| Compound | System | Theory | Electron affinity [eV] | observed |
|---|---|---|---|---|
| zinc-blende AlN | (110) facet, 7.7 Å thick film | r2SCAN | 2.9 | AlN (wurtzite, P63mc): electron affinity = 1.9 eV (298 K) |